Computed values

Compound & Symmetry & Theory & K$_0$ [GPa] \\
\hline
Zr4Ta4ZnAu3 & I4mm & DFT (PBEsol) & 157 \\
La$_2$C$_2$N$_4$ClF & Pm & PET-MAD-S 1.6 (machine-learned potential) & 75 \\
Hg4SSeTe2 & Amm2, No. 38 & PET-OMat-S (machine-learned potential) & 38 \\
Ba2ZrSnO6 & Fm-3m & r2SCAN meta-GGA & 163 \\
Mg$_4$AuCu$_3$ & P4/mmm & DFT (PBEsol) & 81 \\
AgInTeSe & P1 & r2SCAN meta-GGA & 45 \\
Sc$_3$Ir$_2$Zn & P4/mmm & PET-OMAD-S (machine-learned potential) & 124 \\
CdHgSeTe & Pm & N12 & 42 \\